First-principles data

alpha-quartz O<sub>2</sub>Si, complex of Mg on the Si site and B on the Si site, charge -1, C1 symmetry, local vibrational mode: the highest of 4 by RPBE at r2SCAN's lattice (remark: its lab check passed, but had no case like this) => harmonic wavenumber 1343 cm-1